{"compound": "NbCrNi6", "space_group": "Pmm2", "method": "DFT-r2SCAN", "elastic constant (C44) [GPa]": 86.5, "elastic constant (C55) [GPa]": 74.1, "elastic constant (C66) [GPa]": 59.2}
{"compound": "LuZn3GaO6", "space_group": "R3m", "method": "r2SCAN shifted to the HSE06 gap", "refractive index at 589 nm (across c)": 1.96, "refractive index at 589 nm (along c)": 1.94}